* diamond-cubic Ge (space group Fd-3m), As on Ge's site next to Bi on Ge's site, at the measured lattice, charge 0, atom: As with 3 Ge at 2.44 Å, part of the defect: PBEsol ΔSCF on r2SCAN geometries (remark: such values missed their lab check; one k-point can split like atoms by about 0.3 eV; less sure, as charge may have moved towards the hole) As 3d BE shift referenced to the arsenic-on-germanium defect with charge +1 -1.01 eV
* the gas-phase abstraction Ga(C2H5)3 + Br → Ga(CH3CH)(C2H5)2 + HBr: r2SCAN-D4//ωB97X-D3(BJ) (remark: the same calculation in ωB97M-V missed its lab check on activation energies; the saddle lies below the separated products; a lower saddle may exist) ΔH‡(298 K) relative to separated reactants on the doublet surface -8.2 kJ mol⁻¹
* wurtzite AlN, Ir dopant on an Al site, net spin 3 μB at charge -1 and 2 μB at charge -2: DD-r2SCAN (remark: such values missed their lab check) classical (Franck-Condon) emission energy for radiative electron capture at charge -1 0.83 eV, vertical absorption energy for exciting an electron from the defect at charge -2 to the conduction band 2.83 eV, vertical emission energy for radiative hole capture at charge state -2 3.82 eV, vertical photoionisation energy for hole release from charge state -1 5.82 eV
* HfSi(210) surface reaction SiHBr* → SiBr* + H* (Si-terminated slab, cell edges b < c < a): optB88-vdW//rev-vdW-DF2 (remark: the same calculation in rev-vdW-DF2 missed its lab check) activation energy from the adsorbed reactant 0.44 eV
* (33-65) twin boundary of TaN in its WC-type structure: DFT-r2SCAN (remark: not checked against measurements; a lower structure may exist) grain boundary formation energy 3.364 J/m2, grain boundary excess volume per unit area 0.81 angstrom
* neutral W–O bond hydrolysis in WO₂(OH)–OWO₂OH (WO₃ cluster model) in water, 2 further explicit waters, in pure water, hydrolysis: ωB97M-V/C-PCM//B3LYP-D4 (remark: this method missed its lab check; the change with temperature is unreliable; rough, as its top isn't a saddle; the metal has fewer neighbors than in many solids, so may react far more easily than its film; the metal may hold too few waters; ωB97M-V's barriers on metals are below measured ones; forms with a further bridge, which can be much lower, were left out) log10 of the Eyring rate constant per bond (s⁻¹) in pure water at 80 °C 9.4, log10 of the Eyring rate constant per bond (s⁻¹) in pure water at 160 °C 10.0
* splitting of surface-bound TaI₂ into adsorbed TaI and one iodine adatom on the aluminum-terminated (110) face of Al₃Ta precovered with 9.3 carbon atoms per square nanometer, 1.4 nm² cell: RPBE//rev-vdW-DF2 (remark: this method puts whole depositions too far uphill; the surface itself rearranges; the layer rearranges into a lower form than its reference; a pose with a barely broken bond is lower; an adsorbed state may be short-lived; the layer has a lower arrangement that the search missed; the search may have missed a lower arrangement of the layer; may include a further rebuilding of the surface) reaction energy E_rxn, non-interacting separate adsorbates -0.56 eV
* Si(110) slab with H atoms on the remaining surface sites, band of the symmetric Sn-H stretch of SnH3 bonded to Si (one mode per cell) at the reacting site after the step SnH4(g) → SnH3* + H* (at two bonded surface atoms (bare Si and bare Si)), 1.3 nm² cell: rev-vdW-DF2 (remark: not checked against measurements; the product may have lower forms) I_IR per cell (E ⊥ surface) 60 km/mol
* amorphous InGaZnO₄ surface with 6.9 OH groups per nm², band of the antisymmetric deformation of SiH3 bonded to O (mixed with the umbrella of SiH3 bonded to O; Si-O stretch of O bonded to Ga and Si; the higher in wavenumber of 2 such; one mode per cell) at the reacting site before the step O-SiH3* + H2O → O-SiH2(OH)* + H2 (earlier: SiH3(NiPr2) binds at O-H and loses NiPr2 as HNiPr2), 1.2 nm² cell: rev-vdW-DF2 (remark: such values missed their lab check in r2SCAN+rVV10; one small patch, and a learned potential made the glass) harmonic frequency 951 1/cm
* B4 ZnO, defect pair of a missing O atom and an In dopant on a Zn site, net spin 0 μB at charge +3 and 1 μB at charge +2, in a metastable form at charge +2: DFT-r2SCAN (remark: one charge is never the lowest (negative U); the pair isn't bound at some charges; one vibration describes it poorly; one charge would lose its carrier to a band; such values missed their lab check) Huang–Rhys factor in charge state +3, starting from the geometry of charge state +2 50, ħω_eff, charge state q = +3, along the +3/+2 configuration coordinate 17 meV, ħω_eff, charge state q = +2, along the +3/+2 configuration coordinate 13 meV
* beta-Si₃N₄, Bi dopant on a Si site, charge 0, spin 1/2, about Cs symmetry, nucleus: Si with 4 N at 1.69 to 1.76 Å, 1.69 Å from the atom with the most spin, mean of 2 alike: PBEsol on HSE06 geometries (remark: this charge is never the stable one; the isotropic part lacks core polarization) A_iso(²⁹Si) 6.60 MHz, b(²⁹Si) (A∥ = a + 2b) -0.98 MHz
* α-cristobalite SiO2(101) with 4.9 single silanols per nm², reaction O-H* + O-SiCl3* → (O)2SiCl2* + HCl (later ligand exchange; following O-H* + SiCl4 → O-SiCl3* + HCl; the grafted Si is bonded to one O of the surface), 1.63 nm² cell: HSE06-D3(BJ)//r2SCAN+rVV10 (remark: not checked against measurements) overall reaction energy, products separated 0.33 eV, reaction energy ΔE before by-product desorption, products adsorbed -0.02 eV, energy cost of desorbing the gaseous product from the surface 0.34 eV
* amorphous In-Ga-Zn-O (In:Ga:Zn = 5:1:6), O atom (bonded to 1 In, 1 Ga and 1 Zn; 2.75 Å from the defect) at interstitial H (charge -1; as a hydroxyl; nearest metals Zn at 2.5 Å, Zn at 2.6 Å, Ga at 2.7 Å, In at 2.7 Å and In at 2.8 Å): HSE06 on r2SCAN geometries (remark: such values missed their lab check; a learned potential made the glass; it may ionize in a larger cell; metals trap two of the electrons, and in HSE06 such forms are almost never as stable as charge +1; includes a lasting rearrangement of the glass) ¹⁷O quadrupole coupling C_Q (eQV_zz/h) 3.62 MHz
* antipolar orthorhombic (Pbca) ZrO₂ doped with 12.5 cat.% Gd, charge-compensated by oxygen vacancies on 3.12% of the O sites, clamped to the polar phase's (111) plane at 0% biaxial strain, in its own lowest orientation, one quasi-random Zr28Gd4O62 cell: HSE06 on r2SCAN+rVV10 geometries (remark: not checked against measurements; a more distorted form of the stress-free polar phase is lower; 4f levels left out) top of the occupied states relative to that of the polar orthorhombic Pca2_1 film, anion-aligned -0.06 eV, conduction band edge relative to that of the polar Pca21 film, with levels aligned at the anions 0.15 eV
* reaction in which H₂O₂ in water oxidizes the indium–phosphorus bond of the InP model cluster In(OH)₂(H₂O)-PH₂, 2 further explicit waters, etchant at 1 mol/L, multistep oxidation: PBE0-D3(BJ)/SMD//B3LYP-D4 (remark: this method missed its lab check; B3LYP-D4 and ωB97M-V disagree, so the saddle may be misplaced; the metal has fewer neighbors than in many solids, so may react far more easily than its film; the metal may hold too few waters; ωB97M-V's barriers on metals are below measured ones) Δ‡G at 25 °C (greatest increase from the reactants or any preceding local minimum) 102.5 kJ mol⁻¹, log₁₀(k_TST/s⁻¹) per bond (25 °C, [etchant] = 1 M) -5.2
* Ru (space group P63/mmc), Cl-H pair (Cl off-centre on a vacant Ru site and interstitial H), 96-site supercell, 3.47 Å apart, sharing no host neighbours, Cl beside 3 Ru, H beside 6 Ru: RPBE on rescaled r2SCAN geometries (remark: not checked against measurements; may include binding to the vacancy beside Cl) binding energy of the complex (positive if association is favoured) 0.062 eV